DFT results

Compound; Functional; d(ad–Ag), shortest, most stable site [Å]; Perpendicular height over the clean surface's highest atom, in the most favorable site [Å]; Bader charge at the lowest-energy site [e]; Magnitude of the adatom's Hirshfeld magnetic moment (spin only) at the lowest-energy site [Bohr magnetons]
single Pt atom adsorbed on Ag(111) at a biaxial strain of −1.5%; r²SCAN+rVV10; 2.60; 1.93; -0.42; 0.00